Computed values

1. Y3Si2 (space group R-3m): HSE06+D3(BJ) mean density of states in a window of roughly ±0.2 eV centred on E_F 0.886 states/eV per atom
2. Pd5AlGe (space group P4/mmm), on the lattice of Pd5SnGe: PBEsol mean density of states in a window of roughly ±0.2 eV centred on E_F 0.368 states/eV per atom
3. Zr2S2SeTe (space group P3m1), biaxially strained by +1% in the (0001) plane: r2SCAN mean density of states in a window of roughly ±0.2 eV centred on E_F 0.227 states/eV per atom
4. Cu3ZnGa2 (space group P4/mmm): v2-sregTM mean density of states in a window of roughly ±0.2 eV centred on E_F 0.233 states/eV per atom